HSE06 predicts that a zinc antisite on the gallium site complexed with a nitrogen-for-oxygen substitution in monoclinic indium gallium zinc oxide (space group #10) (alloy with ordered site occupancy) has a net spin moment (charge -1) of 1 μB and a net spin moment (charge -2) of 0 μB.
r²SCAN predicts that orthorhombic dihafnium nitride (100) (space group #58) (half a layer of N termination above Hf) has an outer atoms move out from slab middle (N) of -0.31 Å.
r²SCAN predicts that a neutral tellurium-site vacancy in rhombohedral Bi6O12Te (space group #148) (Te-rich) has a change of net moment of 0.0 μB.
r²SCAN gives hexagonal Be3F9KZn (11-20) (space group #188) (F termination above half a layer of Be2F4, F, Be and 4 F) a surface energy of 0.68 J/m².
r²SCAN+rVV10 gives tetragonal germanium(II) sulfide (103) (space group #129) (S termination above Ge and S) an empty surface states below conduction bottom of 0.14 eV and a tensile surface stress averaged over directions of 1.1 N/m.
r²SCAN gives orthorhombic Bi3O7Rh (110) (space group #20) (half a layer of O termination above 2 O and 2 Bi and, on the other side, half a layer of O termination above 3 O) a mean surface energy of 0.68 J/m² and a mean tensile surface stress averaged over directions of 0.3 N/m.
r²SCAN+rVV10 predicts that the (107) surface of Ge5Te4Se (space group I4/mmm) (ending in Ge over Ge, Te, Ge, Se and Te and, on the other side, ending in Ge over Ge, Te, Te and Te) has a mean surface energy of 0.45 J/m² and a mean tensile surface stress averaged over directions of 0.2 N/m.
r²SCAN with HSE06 band edges gives Ca vacancy in SrCa3Hf4O12 (space group Pm) (site 1b at 0.5 0.5 0.41) a zero phonon line (electron capture at charge -1) of 4.73 eV, a relaxation energy (electron capture at charge -1) of 1.27 eV, a mean phonon energy (electron capture at charge -1) of 51 meV, a lower bound on the Huang Rhys factor (electron capture at charge -1) of 24.9, a classical barrier to nonradiative capture (electron capture at charge -1) of 2.36 eV and an emission peak if radiative (electron capture at charge -1) of 3.46 eV.
r²SCAN predicts that C and S on each other's sites in Zr2CS MAX phase (space group P63/mmc) (charge: 0) has an energy to exchange two nearby atoms of 3.54 eV.
r²SCAN predicts that orthorhombic O8Ru3Ti (110) (space group #71) (half a layer of Ti termination above O) has a moment within spheres of topmost atoms (Ru) of 0.59 μB.
r²SCAN+rVV10 gives monoclinic AgBr4GeTl (space group #11) an energy of formation of -0.61 eV per atom.
r²SCAN with HSE06 band edges gives N on S's site in Sc2O2S (space group P63/mmc) an emission width at 300 K (electron capture at charge 0) of 0.57 eV.
HSE06 gives rhombohedral Ag3NO3Se (11-20) (space group #161) (Ag termination above O, from the bulk band edges) an ionization potential of 6.04 eV.
r²SCAN predicts that G-phase Co16Hf6Si7 (110) (2 Co termination above 2 Hf and, on the other side, Hf2Co8Si3 termination above 2 Co) has a mean surface energy of 2.47 J/m² and a mean tensile surface stress averaged over directions of 1.8 N/m.
r²SCAN predicts that a dilute solid solution of molybdenum in L12-ordered CoPt3 (remark: it replaces Co; with a chemical potential of -0.44 eV for the replaced atom) has a heat of solution from its element of -1.18 eV.
r²SCAN+U gives trigonal F6Ni2Sr (10-10) (space group #162) (SrF2 termination above Ni, from the bulk band edges) an ionization potential of 6.28 eV.